Computed values

* ordered Li4Au2GaAs0.5P0.5 (space group Pm): r2SCAN theoretical band gap 0.00 eV
* PbFCl-type SrFI, sheet, 1 layer thick: PBE+D3(BJ) ionization potential 6.72 eV
* hafnium tin oxide (HfSnO4) (space group Pmn21), Pb_Sn, 1/4 substitution: SevenNet-0 (machine-learned potential) substitution energy 2.69 eV
* KF (space group Fm-3m), (001) surface, 8.1 Å film: PBE0@PBE electron affinity 0.43 eV
* intermetallic Fe5Co4Ni(110) surface (space group P4/mmm), d_slab = 4.0 Å: r2SCAN (remark: doubtful: it includes the strain energy of another functional's geometry) surface energy 2.45 J/m²
* zirconium niobium nitride (Zr3NbN4) (space group Cmmm), O_i[0], 32 atoms per supercell: PBEsol density of states within about 0.4 eV of the Fermi level 0.336 states/eV per atom
* ordered Ta0.5Nb0.5C (space group P3m1), Ta_Nb[0], 36-atom cell, chemical potentials of the pure elements: RPBE (remark: doubtful: it includes the strain energy of another functional's geometry) defect formation energy -0.09 eV
* Y4ClF3, sheet: PBE (remark: doubtful) density of states within about 0.4 eV of the Fermi level 0.804 states/eV per atom
* ordered W0.25Mo0.75Se0.75S0.75Te0.5 (space group Pm), S_Se[0] (site 3 of 3), 24-atom cell, chemical potentials of the pure elements: PBE+D3(BJ) defect formation energy -0.39 eV
* SnBiSbTe4 (space group R3m), sheet, 2-layer stack: PBE0 (remark: doubtful) ionization potential 5.48 eV
* In3Ga2N5 (space group Cm), Pb substituting for In (site 1 of 3), 1 in 9: PBEsol lattice constant a 11.33 Å, lattice constant b 3.387 Å, lattice constant c 8.350 Å, mean distance from the doped site to its 4 nearest neighbours 2.229 Å, change in volume per atom 1.514 %
* MoN (molybdenum mononitride) (space group I4/mmm), (110) face, d_slab = 4.0 Å: PBEsol (remark: doubtful: it includes the strain energy of another functional's geometry) surface energy 1.69 J/m²
* HfGeSe3S, sheet: LDA (remark: doubtful: it includes the strain energy of another functional's geometry) energy of mixing from Ge2Se3S and Hf2Se3S as such sheets 72.36 meV/atom
* ordered Sn0.5Ge0.5S0.5Se0.5 (space group Pm): rev-vdW-DF2 theoretical widest gap near the Fermi level 0.606 eV, theoretical gap between filled and empty levels 0.606 eV
* HfSiO4 (space group Cmmm), (010) surface, 6.6 Å film: PBE ionization potential 7.28 eV
* magnesium zinc oxide (Mg2ZnO3) (space group C2/m): HSE06@PBE theoretical band gap 4.46 eV